DFT results

compound & symmetry & system & expt. & functional & remark & result \\
\hline
diamond-cubic Ge & Fd-3m & - & - & r2SCAN & - & computed band gap 0.3 eV \\
AlRuCo & F-43m & - & - & PBEsol & - & net magnetization 0.7 μB per atom \\
CoFe & Imma & - & CoFe (Pm-3m): ordered moment = 2.9 μB (for Fe) & r²SCAN+rVV10 & - & average DOS within approximately ±0.4 eV of the Fermi level 0.795 states/eV per atom; spin polarization near the Fermi level -67.95 %; largest on-site spin moment 2.927 μ_B \\
21R-SiC & - & +1.6% (0001) biaxial strain & unstrained SiC (α, wurtzite, P63mc): electron mass = 0.6 m_e & vdW-DF-C09 & - & electron band mass 0.43 mₑ \\
TiRh3 & Pm-3m & - & - & PBE & - & average DOS within approximately ±0.2 eV of the Fermi level 0.922 states/eV per atom; Voigt–Reuss–Hill shear modulus 126.5 GPa; Hill-averaged Young's modulus 321.1 GPa; elastic stiffness coefficient c$_{11}$ 341.3 GPa; elastic stiffness coefficient c$_{12}$ 176.8 GPa; elastic stiffness coefficient c$_{44}$ 168.9 GPa \\
ZnSiN$_{2}$ & R3m & - & - & PET-OMAD-S (machine-learned potential) & without LO-TO splitting & highest Γ-point phonon frequency 1004 1/cm \\
AsNbO$_{4}$ & Pna2$_{1}$ & - & - & MACE-MPA-0 (machine-learned potential) & - & mean atomic volume 14 Å³ per atom \\
SiGeO4 & Cmmm & - & - & HSE06@PBE & - & computed band gap 4.6 eV \\